Computed values

Within r2SCAN meta-GGA, K3Ta3O6(BO3)2 in P-62m is found to have a first moment of the normalized potassium partial phonon density of states of 129 1/cm, a first moment of the normalized tantalum partial phonon density of states of 184 1/cm, a first moment of the normalized boron partial phonon density of states of 904 1/cm and a first moment of the normalized oxygen partial phonon density of states of 452 1/cm. Within r2SCAN+U, rubidium cobalt fluoride in Pm-3m is found to have a first moment of the normalized rubidium partial phonon density of states of 103 1/cm, a first moment of the normalized cobalt partial phonon density of states of 218 1/cm and a first moment of the normalized fluorine partial phonon density of states of 254 1/cm. Within r2SCAN+rVV10, C18H20MnN4O8 in P-1 is found to have a first moment of the normalized nitrogen partial phonon density of states of 698 1/cm, a first moment of the normalized hydrogen partial phonon density of states of 1690 1/cm, a first moment of the normalized manganese partial phonon density of states of 183 1/cm, a first moment of the normalized carbon partial phonon density of states of 870 1/cm and a first moment of the normalized oxygen partial phonon density of states of 440 1/cm. Within r2SCAN meta-GGA, cesium hydroxide in Pnma is found to have a first moment of the normalized cesium partial phonon density of states of 61 1/cm, a first moment of the normalized oxygen partial phonon density of states of 227 1/cm and a first moment of the normalized hydrogen partial phonon density of states of 1649 1/cm. pyrite-type ZnSe2 in Pa-3 was studied in r2SCAN meta-GGA, where its first moment of the normalized zinc partial phonon density of states equals 103 1/cm and its first moment of the normalized selenium partial phonon density of states equals 149 1/cm. Bi2GeSe4 in R-3m was studied in r2SCAN+rVV10, where its first moment of the normalized bismuth partial phonon density of states equals 74 1/cm, its first moment of the normalized germanium partial phonon density of states equals 82 1/cm and its first moment of the normalized selenium partial phonon density of states equals 120 1/cm. Cd2TeSe in P3m1 was studied in r2SCAN+rVV10, where its first moment of the normalized cadmium partial phonon density of states equals 97 1/cm, its first moment of the normalized tellurium partial phonon density of states equals 110 1/cm and its first moment of the normalized selenium partial phonon density of states equals 139 1/cm. BaCo(SeO3)2 in Pnma was studied in r2SCAN+U, where its first moment of the normalized barium partial phonon density of states equals 87 1/cm, its first moment of the normalized cobalt partial phonon density of states equals 201 1/cm, its first moment of the normalized selenium partial phonon density of states equals 258 1/cm and its first moment of the normalized oxygen partial phonon density of states equals 416 1/cm. Within r2SCAN meta-GGA, PtSi3As2 in P1 is found to have a first moment of the normalized platinum partial phonon density of states of 133 1/cm, a first moment of the normalized silicon partial phonon density of states of 337 1/cm and a first moment of the normalized arsenic partial phonon density of states of 199 1/cm. Within r2SCAN+U, Co3B7O13I in R3c is found to have a first moment of the normalized cobalt partial phonon density of states of 182 1/cm, a first moment of the normalized boron partial phonon density of states of 860 1/cm, a first moment of the normalized oxygen partial phonon density of states of 607 1/cm and a first moment of the normalized iodine partial phonon density of states of 94 1/cm. Within r2SCAN meta-GGA, Ba3Sc2O5S in P4/mmm is found to have a first moment of the normalized barium partial phonon density of states of 100 1/cm, a first moment of the normalized scandium partial phonon density of states of 301 1/cm, a first moment of the normalized oxygen partial phonon density of states of 358 1/cm and a first moment of the normalized sulfur partial phonon density of states of 151 1/cm. Sr2BN2I in P2_1/m was studied in r2SCAN meta-GGA, where its first moment of the normalized strontium partial phonon density of states equals 122 1/cm, its first moment of the normalized boron partial phonon density of states equals 763 1/cm, its first moment of the normalized nitrogen partial phonon density of states equals 511 1/cm and its first moment of the normalized iodine partial phonon density of states equals 64 1/cm.